Simulation summary

Formula & Symmetry & System & Functional & Remark & Result \\
\hline
amorphous HfO2 surface with an OH density of 6.7 nm⁻² & - & HfCl4 adsorbed on a full inhibitor layer of trimethoxy(propyl)silane (bound by Si(nPr)(OMe)3 + H* → SiC5H13O2* + CH4O; 2.5 per nm²), less one molecule per cell,, 1.19 nm² cell & transition-state theory on HSE06-D3(BJ)//r2SCAN+rVV10 & not checked against measurements; one patch of a glass that a learned potential made; with estimated vibrations & Arrhenius activation energy of molecular desorption (250 °C) 1.98 eV; log10 of the rate constant of molecular desorption in s⁻¹ (150 °C) -5.5; log10 of the rate constant of molecular desorption in s⁻¹ (250 °C) -1.0; log10 of the rate constant of molecular desorption in s⁻¹ (350 °C) 2.0 \\
Si(100)-(2×1), with one NH2 and one H on each dimer, and every NH2 on the same side of the row & - & Cl atom (in ClH2Si; bonded to Si) of reacted SiH2Cl2 (split into ClH4NSi (with NH2 from the slab, with no bond to the surface) and Cl (on Si)), coverage 0.85 per nm² & HSE06 ΔSCF on r2SCAN+rVV10 geometries & not checked against measurements; other products may be lower & core-level Cl 2p3/2 binding-energy shift (relative to Cl bonded to Si in gaseous SiH2Cl2) -2.49 eV \\
gaseous TaH2F3 & - & name: trifluorodihydridotantalum & PBE0-D3(BJ)//ωB97X-D3(BJ) & not checked against measurements & vertical ionization energy 11.76 eV; adiabatic ionization energy (the cation is rearranged) 8.97 eV; vertical electron affinity 0.55 eV; adiabatic electron affinity 1.26 eV; anion vertical detachment energy 2.31 eV \\
clean m-ZrO2(-111) & - & Cl atom (bonded to Si, and to Zr of the surface) of intact adsorbed SiMe3Cl, coverage 0.75 per nm² & r2SCAN ΔSCF on r2SCAN+rVV10 geometries & not checked against measurements; at best metastable, as a reacted form is lower & core-level Cl 2p3/2 binding-energy shift (relative to Cl bonded to Si in gaseous SiMe3Cl) -0.01 eV; initial-state part of the Cl 2p3/2 shift (relative to Cl bonded to Si in gaseous SiMe3Cl) 1.38 eV; final-state (screening) part of the Cl 2p3/2 shift (relative to Cl bonded to Si in gaseous SiMe3Cl) -1.39 eV \\
amorphous InGaZnO4 quenched at 3 K/ps & - & Zn atom (bonded to 4 O; to 5 O without the defect; 2.18 Å from the defect) at an O vacancy (charge +2; the missing O was bonded to 1 In, 1 Ga and 2 Zn; nearest metals Zn at 2.1 Å, Zn at 2.2 Å, Ga at 2.2 Å, In at 2.3 Å and Ga at 2.9 Å) & HSE06 on r2SCAN geometries & such values missed their lab check; a learned potential made the glass & quadrupole coupling C_Q of ⁶⁷Zn -22.3 MHz \\
single-silanol-terminated (101) surface of α-cristobalite SiO2 with a hydroxyl density of 4.9 nm⁻² & - & etch step (*O)3Si(CH3) + H(g) → (*O)3Si(CH2•) + H2(g) (H• taking H), 1.63 nm² cell & HSE06-D3(BJ)//r2SCAN+rVV10 with a CCSD(T) cluster correction & not checked against measurements & adsorption energy before reaction (negative if bound) -0.03 eV; reaction energy (from the separated reactants to the separated products) -0.02 eV; reaction energy (from the separated reactants to the adsorbed products, before desorption) -0.09 eV; desorption energy of the gaseous product 0.07 eV \\
the gas-phase ion-pair formation e⁻ + CoOBr → CoO⁺ + Br⁻ + e⁻ & - & - & r2SCAN-D4//ωB97X-D3(BJ) & not checked against measurements & thermochemical threshold energy at 0 K 9.02 eV \\
otherwise H-covered 4H-SiC(0001) with bilayer steps & - & reaction SiH4(g) → SiH3* + H* (dissociative adsorption) at two neighbouring atoms of a step's edge (bare C and bare C), 2.62 nm² cell & transition-state theory on rev-vdW-DF2//r2SCAN+rVV10 & r2SCAN+rVV10 missed its lab check on barriers; a spin crossing wasn't calculated; its electronic state is in doubt & log10 of the rate of crossing the barrier in s⁻¹ (from the gas at 1 Torr, per free site, 1100 °C) 4.5; log10 of the rate of crossing the barrier in s⁻¹ (from the gas at 1 Torr, per free site, 1350 °C) 4.6 \\
Mo(110), with half a layer of O in threefold hollows (2×1) & - & band of the antisymmetric Mo-O stretch of O bonded to three Mo (the higher in wavenumber of 2 such; 8 modes per cell), 1.1 nm² cell & rev-vdW-DF2 & not checked against measurements & infrared intensity (per cell, field normal to the surface) 0.7 km/mol \\
gaseous Rh(iPr-amd) & - & name: (N,N'-diisopropylacetamidinato)rhodium & ωB97M-V without VV10//ωB97X-D3(BJ) & a ground state's spin is unsure; spin-contaminated & dipole moment 1.35 D \\
solid Y(diglyme)(hfac)3 & - & molecular crystal, space group Pna21, 4 formula units per primitive cell, hypothetical packing copied from the Tb analogue & rev-vdW-DF2 & - & density 1.834 g/cm³; shortest lattice constant 11.135 Å; middle lattice constant 12.363 Å; longest lattice constant 22.206 Å \\
gas-phase dissociative ionization e⁻ + SnMe3(SiCl3) → SnMe3 + SiCl3⁺ + 2 e⁻ & - & - & PBE0-D3(BJ)//ωB97X-D3(BJ) & not checked against measurements & thermochemical threshold energy at 0 K 10.91 eV \\
Si DB backed by three Si atoms near the Si(001)/Si2N2O interface & - & 1.0 Å into the Si from interface 2, total charge 0, reaction: Si-H + HF → Si-F + H2 & r2SCAN & one path at one site in one model; the bonds that change differ from those named; only H's modes are counted, with one too many at the saddle; not checked against measurements & zero-point correction to the forward barrier (with hydrogen) -0.105 eV; zero-point correction to the forward barrier (with deuterium) -0.075 eV; zero-point correction to the reverse barrier (with hydrogen) -0.027 eV; zero-point correction to the reverse barrier (with deuterium) -0.019 eV; zero-point correction to the reaction energy (with hydrogen) -0.078 eV; zero-point correction to the reaction energy (with deuterium) -0.056 eV \\
the gas-phase dissociative ionization e⁻ + B(NH3) → B⁺ + NH3 + 2 e⁻ & - & - & PBE0-D3(BJ)//ωB97X-D3(BJ) & not checked against measurements; the neutral has a lower form & thermochemical threshold energy at 0 K 9.39 eV \\
alpha-alumina & - & N_{i} center, charge -3, no free-carrier scattering, 1e20 defects/cm³, averaged over directions & r2SCAN + T-matrix and Boltzmann transport & this method missed its lab check on dopants that give free carriers; the defect's scattering is probably a little low & lattice thermal conductivity at 300 K (free paths limited by boundaries to 20 nm) 9.94 W/(m K); lattice thermal conductivity at 300 K (free paths limited by boundaries to 100 nm) 15.4 W/(m K); lattice thermal conductivity at 300 K (free paths limited by boundaries to 1000 nm) 23.1 W/(m K) \\
pristine Co(0001) & - & reaction MoOF4 → MoOF3* + F*, 0.84 nm² cell, gas at 10 Pa & transition-state theory on optB88-vdW//r2SCAN+rVV10 & r2SCAN+rVV10 missed its lab check on sticking probabilities; no saddle was found; the adsorbed molecule has a nearly broken bond & log10 of the forward rate per site in s⁻¹, ignoring the reverse reaction (250 °C) 4.2 \\
short-circuited Mo(110)/Pca2_1-Hf0.5Zr0.5O2(001)/Mo(110) heterostructure & - & 8 cation planes thick, ordered alloy, bcc Mo strained to fit the film, abrupt single-domain model, polarization counted from cubic fluorite, with 1/6 O added for each outermost cation at its top interface & PBEsol on r2SCAN+rVV10 geometries & not checked against measurements; such voltages were far off in lab checks, mostly with the wrong sign & built-in voltage (top electron barrier minus bottom, at zero displacement field) -0.08 V \\
reaction Ir(hfac)(CO)2* + O* → Ir(CO)2* + CF3C(O)2CHC(CF3)O* on Ir(211) & - & hfac: hexafluoroacetylacetonate & optB88-vdW//rev-vdW-DF2 & this method puts whole depositions too far uphill & reaction energy (each species adsorbed separately) 0.31 eV \\
clean (010) face of orthorhombic NiSi (Pnma, shortest axis b) & - & C atom (in C5CrO5; bonded to O and Cr, and to Ni of the surface) of reacted Cr(CO)6 (split into C5CrO5 (on Ni and Si) and CO (on Ni)), coverage 0.89 per nm² & r2SCAN ΔSCF on r2SCAN+rVV10 geometries & its lab check passed, but had no case like this; the thin slab distorts; the surface is metastable, as it has a lower form; other products may be lower & core-level C 1s binding energy (from the Fermi level, calibrated to one measured line) 285.85 eV \\
in-layer molybdenum interstitial in freestanding single-layer 2H-MoS2 biaxially compressed by 2% & - & - & r2SCAN+rVV10 & - & most stable charge with Fermi level in mid gap 0.00 e \\
gaseous HN3 & - & name: hydrazoic acid & ωB97M-V//ωB97X-D3(BJ) & the ion is at best metastable & adiabatic electron affinity -0.06 eV \\
wurtzite Al0.75Sc0.25N carrying Ti on the cation sublattice at 8.33% site occupancy and C on the anion sublattice at 8.33% site occupancy & - & stress-free, one quasi-random Al32Sc12Ti4C4N44 cell, single domain & r2SCAN+rVV10 & this method missed its lab check & piezoelectric constant d33 20.5 pm/V; piezoelectric constant d31 -7.2 pm/V; piezoelectric constant d15 -1.9 pm/V; piezoelectric constant d33,f of a clamped film (along c) 11.81 pm/V \\
Ru(0001), with a quarter layer of O in hcp hollows (2×2) & - & surface O atom (bonded to 3 Ru, and to Mo of the adsorbate; 0.3 Å above the adsorbate-free surface's top heavy atom) beside intact adsorbed MoO2Cl2, coverage 0.99 per nm² & r2SCAN ΔSCF on r2SCAN+rVV10 geometries & its lab check passed, but had no case like this; at best metastable, as a reacted form is lower & core-level O 1s binding energy (from the Fermi level, calibrated to one measured line) 530.50 eV \\
gallium phosphide (GaP) & - & lithium hopping between interstitial positions, path: the lowest for long-range travel, charge +1 & HSE06 & not checked against measurements & lowest principal value of the saddle's elastic dipole less the ground state's orientation average (positive if it expands the crystal) -0.9 eV; middle principal value of the saddle's elastic dipole less the ground state's orientation average (positive if it expands the crystal) 2.1 eV; highest principal value of the saddle's elastic dipole less the ground state's orientation average (positive if it expands the crystal) 2.1 eV \\
amorphous Si3N4 with 4.3 NH2 and 4.3 NH per nm² & - & reaction [C2H3O2]* + HfCpCl3 → Cl* + [C2H3O2]Hf(C5H5)Cl2 (HfCpCl3 = trichloro(cyclopentadienyl)hafnium) at a full inhibitor layer of acetic acid (bound by AcOH + NH2* → C2H3O2* + NH3; 4.3 per nm²), 1.16 nm² cell, gas at 10 Pa & transition-state theory on ωB97M-V//r2SCAN+rVV10 & not checked against measurements; from a constrained structure, not a true saddle; its edge-sharing tetrahedra may be unusually reactive; one patch of a glass that a learned potential made; the slab has a lower form; the true top may be higher; with estimated vibrations & log10 of the net rate per site in s⁻¹, ignoring competing reactions (150 °C) -6.8; log10 of the net rate per site in s⁻¹, ignoring competing reactions (250 °C) -6.2; log10 of the net rate per site in s⁻¹, ignoring competing reactions (350 °C) -5.8 \\
pristine p(2×2)-reconstructed Ge(100) with buckled dimers & - & surface Ge atom (bonded to 3 Ge, and to Cl of the adsorbate; 0.5 Å below the adsorbate-free surface's top heavy atom) beside the adsorbed product of the step MoO2Cl2 → MoO2Cl* + Cl*, coverage 0.78 per nm² & r2SCAN+rVV10 & the product may have lower forms & shortest bond length Ge-Ge 2.46 Å; longest bond length Ge-Ge 2.53 Å; bond length Ge-Cl (to the adsorbate) 2.19 Å \\
isolated neutral Br–Hg diatomic system & - & lowest electronic state found, head-on collision, by centre-of-mass energy & scalar-relativistic r2SCAN & not checked against measurements & distance of closest approach (at 1000 eV) 0.705 Å; distance of closest approach (at 3000 eV) 0.515 Å \\
a-InZnO (In:Zn = 1:3) & - & O atom (neighbours Zn at 1.91 Å (which has 4 O), Zn at 1.92 Å (3 O), Zn at 2.12 Å (5 O), Zn at 2.15 Å (5 O); 3.43 Å from the defect) at an O vacancy (charge +1; the missing O was bonded to 1 In and 3 Zn; nearest metals Zn at 1.9 Å, Zn at 2.0 Å, Zn at 2.4 Å, In at 2.6 Å and Zn at 3.1 Å) & LAK on r2SCAN geometries & not checked against measurements; a learned potential made the glass; it may ionize in a larger cell; this form is never the stable one in HSE06 & isotropic ¹⁷O hyperfine coupling -21.8 MHz; principal ¹⁷O hyperfine value (smallest in size) -15.5 MHz; principal ¹⁷O hyperfine value (middle in size) -15.6 MHz; principal ¹⁷O hyperfine value (largest in size) -34.1 MHz \\
H2O adsorbate on a clean InAs(110) substrate & - & coverage 0.64 per nm², intact & HSE06-D3//r2SCAN+rVV10 & the same calculation in r2SCAN+rVV10 missed its lab check & adsorption energy (negative if bound) -0.82 eV \\
interstitial hydrogen in amorphous gallium zinc oxide (Ga:Zn = 1:5) & - & 150-atom sample no. 7 & r2SCAN + transition-state theory & a learned potential made the glass; not checked against measurements & ratio of the proton's diffusivity to the deuteron's (at 100 °C) 2.1; ratio of the proton's diffusivity to the deuteron's (at 200 °C) 1.8; ratio of the proton's diffusivity to the deuteron's (at 300 °C) 1.6; ratio of the proton's diffusivity to the deuteron's (at 400 °C) 1.5 \\
Sn4RuLi & I4/mcm, tetragonal & r2SCAN structure & PBEsol + Boltzmann transport with a constant mean free path & not checked against measurements & transverse orbital magnetoresistance Δρ/ρ (averaged over three axes, with field times mean free path at 100 T nm) 2.5 %; transverse orbital magnetoresistance Δρ/ρ (averaged over three axes, with field times mean free path at 1000 T nm) 62 %; longitudinal orbital magnetoresistance Δρ/ρ (averaged over three axes, with field times mean free path at 100 T nm) 1.0 %; longitudinal orbital magnetoresistance Δρ/ρ (averaged over three axes, with field times mean free path at 1000 T nm) 22 % \\
Cu & Fm-3m & Al-N pair (Al on Cu's site and interstitial N), 108-site supercell, 4.05 Å apart, sharing 1 host neighbour, N beside 6 Cu & PBEsol on rescaled r2SCAN geometries & not checked against measurements & binding energy (positive if they attract) 0.011 eV \\